crystal  space group  theory  remark  E_form [eV atom⁻¹]  expt.
Ta4Pd3Pt3  Cmmm  HSE06  -  -0.57  -
Cu2AuBiSe4  I-42m  SevenNet-0 (machine-learned potential)  -  -0.18  -
Hf2PtSe3STe2  Cm  r²SCAN+D3(BJ)  -  -0.99  -
MgLu2HfO6  R3  LDA  doubtful: it includes the strain energy of another functional's geometry  -3.74  -
Mg2Te3O  P2_1  r2SCAN  -  -1.11  -
SrGaAs  P3m1  BEEF-vdW  -  -0.72  -
HfZr3CN3  P3m1  WC  doubtful: it includes the strain energy of another functional's geometry  -1.60  -
KN3  P4/mmm  PBEsol  -  -0.22  KN3 (I4/mcm): formation enthalpy = -0.33 kcal/mol, or -0.00358 eV/atom
Mg2Zn4S5Te  P3  PBEsol  -  -0.93  -
In4Al3P6Bi  Cm  LDA  doubtful: it includes the strain energy of another functional's geometry  -0.27  -
wurtzite-derived Mg2SbN3  -  LDA  doubtful: it includes the strain energy of another functional's geometry  -0.74  -
WNi2Cu  P4/mmm  HSE06  doubtful: it includes the strain energy of another functional's geometry  0.13  -